First-principles data

According to r2SCAN meta-GGA, monoclinic Cu2HgSiTeS3 [#8] has a C44 of 35.2 GPa, a C55 of 35.5 GPa, a C66 of 17.9 GPa, a C15 of -1.1 GPa, a C25 of -2.2 GPa and a C35 of 0.5 GPa.
At the r2SCAN meta-GGA level, tetragonal Ag2AlBS4 [#82] shows a C16 of -0.2 GPa.
According to r2SCAN and HSE06, orthorhombic BaCuTe2O7 [#40] has a C44 of 27.8 GPa, a C55 of 65.4 GPa and a C66 of 33.3 GPa.
At the r2SCAN meta-GGA level, monoclinic ZnBeSe2 [#8] shows a C44 of 47.8 GPa, a C55 of 42.5 GPa, a C66 of 31.8 GPa, a C15 of 4.0 GPa, a C25 of 9.6 GPa and a C35 of -14.4 GPa.
At the r2SCAN+rVV10 and r2SCAN level, rhombohedral GeP2Se6 [#146] shows a C11 of 78.5 GPa, a C12 of 20.2 GPa, a C13 of 2.0 GPa, a C33 of 32.7 GPa, a C44 of 6.7 GPa and a C14 of -0.7 GPa.
At the r2SCAN+rVV10 and r2SCAN level, monoclinic Ag2HgGeTe2S2 [#5] shows a C11 of 58.8 GPa, a C12 of 35.6 GPa, a C13 of 28.8 GPa, a C22 of 52.5 GPa, a C23 of 36.9 GPa and a C33 of 60.4 GPa.
According to r2SCAN meta-GGA, monoclinic Zn3GeTe2F6 [#5] has a C11 of 66.1 GPa, a C12 of 31.2 GPa, a C13 of 29.0 GPa, a C22 of 74.7 GPa, a C23 of 37.5 GPa and a C33 of 84.8 GPa.
At the r2SCAN meta-GGA level, monoclinic WTe3O12 [#3] shows a C11 of 89.4 GPa, a C12 of 54.0 GPa, a C13 of 25.5 GPa, a C22 of 198 GPa, a C23 of 103 GPa and a C33 of 199 GPa.
According to r2SCAN meta-GGA, orthorhombic Ba2Y3Si2O8F5 [#32] has a C11 of 172 GPa, a C12 of 74.6 GPa, a C13 of 66.2 GPa, a C22 of 190 GPa, a C23 of 72.9 GPa and a C33 of 116 GPa.
According to r2SCAN meta-GGA, orthorhombic Na3POS3 [#36] has a C11 of 57.2 GPa, a C12 of 14.7 GPa, a C13 of 19.3 GPa, a C22 of 55.4 GPa, a C23 of 16.8 GPa and a C33 of 56.1 GPa.
According to r2SCAN meta-GGA, tetragonal ordered MgSn0.5Si0.5N2 [#121] has a C11 of 228 GPa, a C12 of 153 GPa, a C13 of 119 GPa, a C33 of 244 GPa, a C44 of 118 GPa and a C66 of 147 GPa.
At the r2SCAN meta-GGA level, irarsite (IrAsS) [#198] shows a C11 of 401 GPa, a C12 of 73.2 GPa and a C44 of 101 GPa.
According to r2SCAN meta-GGA, monoclinic ordered In0.75Al0.25N [#8] has a C11 of 255 GPa, a C12 of 98.9 GPa, a C13 of 114 GPa, a C22 of 247 GPa, a C23 of 109 GPa and a C33 of 242 GPa.
At the r2SCAN meta-GGA level, cubic TiPtSi [#216] shows a C11 of 251 GPa, a C12 of 145 GPa and a C44 of 100 GPa.
At the r2SCAN meta-GGA level, CaTa4O11 [P6322] shows a C11 of 240 GPa, a C12 of 198 GPa, a C13 of 111 GPa, a C33 of 386 GPa and a C44 of 91.0 GPa.
At the r2SCAN+U and HSE06 level, Bi2FeAlO6 [R3] shows a C11 of 260 GPa, a C12 of 121 GPa, a C13 of 43.5 GPa, a C33 of 187 GPa, a C44 of 41.4 GPa and a C14 of 29.2 GPa.
According to PBEsol+U, monoclinic Nb3O5 [#9] has a C44 of 28.2 GPa, a C55 of 55.1 GPa, a C66 of 57.3 GPa, a C15 of 27.5 GPa, a C25 of -22.3 GPa and a C35 of -9.4 GPa.
According to r2SCAN meta-GGA, tetragonal Cu3Ga3SiSe8 [#81] has a C16 of 0.2 GPa.
At the r2SCAN+U and HSE06 level, nickelaustinite (CaNi(AsO4)(OH)) shows a C11 of 180 GPa, a C12 of 61.2 GPa, a C13 of 67.5 GPa, a C22 of 153 GPa, a C23 of 62.3 GPa and a C33 of 218 GPa.
According to r2SCAN meta-GGA, monoclinic Ag2MgSiSe3S [#8] has a C44 of 17.8 GPa, a C55 of 20.2 GPa, a C66 of 9.9 GPa, a C15 of -0.6 GPa, a C25 of -0.7 GPa and a C35 of -0.5 GPa.
At the r2SCAN+U and HSE06 level, VMoO5 [Cm] shows a C44 of 48.0 GPa, a C55 of 51.2 GPa, a C66 of 55.7 GPa, a C15 of -33.5 GPa, a C25 of 11.5 GPa and a C35 of -33.9 GPa.
According to r2SCAN meta-GGA, Sr6(BP4O16)(PO4) [I-4c2] has a C11 of 118 GPa, a C12 of 48.0 GPa, a C13 of 49.1 GPa, a C33 of 148 GPa, a C44 of 37.9 GPa and a C66 of 29.3 GPa.
According to r2SCAN meta-GGA, ZnBe3O4 [I-42m] has a C11 of 313 GPa, a C12 of 151 GPa, a C13 of 155 GPa, a C33 of 276 GPa, a C44 of 156 GPa and a C66 of 155 GPa.
According to r2SCAN meta-GGA, tetragonal Zr2TiPd4Sb4 [#121] has a C11 of 159 GPa, a C12 of 91.1 GPa, a C13 of 88.8 GPa, a C33 of 164 GPa, a C44 of 49.6 GPa and a C66 of 57.1 GPa.
According to r2SCAN+rVV10 and r2SCAN, rhombohedral Cs4SrSn3Se9 [#146] has a C15 of -1.3 GPa.
According to r2SCAN meta-GGA, orthorhombic ZnAlON [#29] has a C44 of 68.0 GPa, a C55 of 78.0 GPa and a C66 of 72.6 GPa.
According to r2SCAN meta-GGA, langasite-type Ba3Ga2Ge4O14 has a C11 of 175 GPa, a C12 of 79.0 GPa, a C13 of 78.4 GPa, a C33 of 177 GPa, a C44 of 62.3 GPa and a C14 of -10.9 GPa.
According to r2SCAN+rVV10 and r2SCAN, rhombohedral CaLaAsSe [#160] has a C11 of 110 GPa, a C12 of 31.9 GPa, a C13 of 37.9 GPa, a C33 of 91.2 GPa, a C44 of 43.3 GPa and a C14 of 10.5 GPa.
At the r2SCAN+rVV10 and r2SCAN level, orthorhombic CuHgSI [#33] shows a C11 of 63.3 GPa, a C12 of 35.0 GPa, a C13 of 27.3 GPa, a C22 of 53.2 GPa, a C23 of 28.5 GPa and a C33 of 69.0 GPa.
According to r2SCAN meta-GGA, rhombohedral ZnIn2SnO6 [#146] has a C15 of -6.9 GPa.
At the r2SCAN meta-GGA level, orthorhombic PdGeS [#29] shows a C11 of 234 GPa, a C12 of 65.0 GPa, a C13 of 61.0 GPa, a C22 of 233 GPa, a C23 of 54.3 GPa and a C33 of 241 GPa.
According to r2SCAN meta-GGA, CaLa2HfO6 [R3] has a C11 of 245 GPa, a C12 of 118 GPa, a C13 of 66.3 GPa, a C33 of 127 GPa, a C44 of 59.0 GPa and a C14 of 1.8 GPa.